Calculated properties

Crystal  Case  Functional  Remark  Result
a bilayer of GaSe-type Ga2SSe (S-Ga-Ga-Se from the bottom) on GaSe-type Ga2SSe (Se-Ga-Ga-S from the bottom) sliding from AbbA BccB to AbbA CaaC stacking  sites lettered from the bottom, anions in capitals  rev-vdW-DF2  not checked against measurements; sensitive to the choice of valence shells  shear-type domain boundary energy (Frenkel-Kontorova) 0.707 eV/nm; E_DW (tensile wall, FK model) 1.135 eV/nm; width of a tensile stacking boundary according to the Frenkel-Kontorova model 6.52 nm
ferroelectric LN  Sr-on-Nb substitution (SrNb), under the most favourable growth conditions for the dopant, Δμ_Sr = -6.12 eV and Δμ_Nb = -7.72 eV relative to the elemental phases  r²SCAN with HSE06 band edges  not converged with the cell's size; not checked against measurements  E_f(q = +3, E_F = E_VBM) 1.41 eV; E_f(q = +2, E_F = E_VBM) 3.06 eV; E_f(q = +1, E_F = E_VBM) 4.24 eV; E_f(q = 0, E_F = E_VBM) 6.13 eV; E_f(q = -1, E_F = E_VBM) 7.53 eV; E_f(q = -3, E_F = E_VBM) 11.31 eV
the aqueous cleavage of the Si-N bond of Si(OH)2-NH in the ring Si(OH)2NH(SiH2NH) (a cluster model of silicon nitride) by water (helped by H3PO4)  3 further explicit waters, etchant at 1 mol/L, associative path  ωB97M-V/SMD//B3LYP-D4  this method missed its lab check; ωB97M-V's Si-N barriers are far below those from measured etch rates  ΔΔG‡_solv (continuum model, 25 °C) -108.3 kJ/mol
a shorted capacitor of tetragonal (P4mm) KNbO3 (001) between Ir-ended IrAl(001) electrodes  16 cation planes thick, ending in NbO2 below and KO above, CsCl-type IrAl strained to fit the film, abrupt single-domain model, polarized toward the top interface, reached by spontaneous reversal from the opposite polarity  r²SCAN+rVV10  not checked against measurements; the electrode is strained by up to 6.1%; carriers spilled into the film in r2SCAN+rVV10, so barriers and fields reflect a pinned band edge, not the interface  zero-field polarization P_z of the local structure in the middle of the film 33.4 μC/cm²